First-principles data

According to r²SCAN, a (10-10) slab of TiRhGe (P63/mmc) (11.2 Å slab) has a calculated band gap of 0.00 eV.
At the r²SCAN level, half-Heusler HfRhAs shows an energy of formation of -1.08 eV per atom.
According to HSE06, Zn7S2Te5 (R3m) has a calculated widest gap near the Fermi level of 1.312 eV and a calculated gap between filled and empty levels of 1.312 eV.
At the HSE06 level, a (11-20) slab of RuTlF6 (R-3m) (7.7 Å slab) shows a largest spin moment on one atom of 1.869 μB.
At the HSE06 level, Ir4Bi3SbSe4 (R3) shows a density of 12.31 g/cm³, a mean distance to the nearest neighbour of 2.579 Å, a lattice constant a of 8.848 Å, a lattice constant c of 10.94 Å, a mean distance from Bi to its 4 nearest neighbours of 2.688 Å and a mean distance from Sb to its 4 nearest neighbours of 2.625 Å.
According to rVV10, antimony incorporated on the sulfur sublattice (Sb_S) (next to 1 Hf and 2 Zr) in HfZr3S4Se4 (P3) (1 in every 12 substituted) has a calculated widest gap near the Fermi level of 0.282 eV and a calculated gap between filled and empty levels of 0.000 eV.
According to PBEsol, hafnium incorporated on the vanadium sublattice (Hf_V) in V4Co5Sb5 (I-4) (1 in every 8 substituted) has a substitution energy of -0.34 eV.
At the rMS-RPBEl level, Mo substituting for Sb in KB2SbO6 (R-3) (1 in 4) (remark: doubtful) shows a calculated widest gap near the Fermi level of 2.238 eV.